Simulation summary

reaction Rh(acac)* → Rh* + acac* on Al/Rh-terminated RhAl(110), acac: acetylacetonate | harmonic transition-state theory on optB88-vdW//rev-vdW-DF2 (remark: the same calculation in rev-vdW-DF2 missed its lab check on barriers; an earlier saddle may be higher) | log10(k_f/s⁻¹) at 200 °C: 2.6 | log10(k_f/s⁻¹) at 300 °C: 4.6 | log10(k_f/s⁻¹) at 400 °C: 5.9 | log₁₀(k_−1/s⁻¹), reverse step, per site with θ = 1 for each reacting adsorbate, T = 300 °C: 7.9
dissociation of As(O)H into AsH and O in the gas phase | PBE0-D3(BJ)//ωB97X-D3(BJ) (remark: not checked against measurements) | energy required to break the bond at T = 0 K: 4.41 eV